| formula | symmetry | case | theory | remark | separation of the closest pair of atoms [Å] |
|---|---|---|---|---|---|
| K2BF6 | Cm | - | r²SCAN | - | 1.390 |
| monoclinic C₂SiTa | #8 | - | r²SCAN | - | 1.838 |
| monoclinic CdMgTe₂ | #12 | - | r²SCAN | - | 2.988 |
| Pd5Ag2 | C2/c | - | r²SCAN | - | 2.754 |
| monoclinic CoCu₇ | #11 | - | GGA-PBEsol | - | 2.484 |
| monoclinic CuHgInTe₃ | #8 | - | r²SCAN | - | 2.579 |
| monoclinic Ag₂STe₃ | #9 | - | GGA-PBEsol | - | 2.624 |
| monoclinic K₂O₅S₂ | #11 | - | HSE | - | 1.465 |
| monoclinic AgCrSrTe₃ | #11 | - | r²SCAN | - | 2.746 |
| monoclinic Fe₄NiPd₂Pt₂ | #12 | - | r²SCAN | - | 2.575 |
| monoclinic Fe₂IrRh₆ | #12 | - | GGA-PBEsol | - | 2.588 |
| monoclinic BaRb₂Se₄Sn₂ | #12 | - | r²SCAN | - | 2.638 |
| monoclinic FeMn₂ | #15 | - | r²SCAN | - | 2.339 |
| monoclinic BiOsSe | #14 | - | r²SCAN | - | 2.450 |
| NaSnF2Br | P21/m | - | GGA-PBEsol | - | 2.102 |
| tetragonal Cr₄W | #87 | (110) surface, 13.7 Å thick film | r²SCAN | doubtful | 2.208 |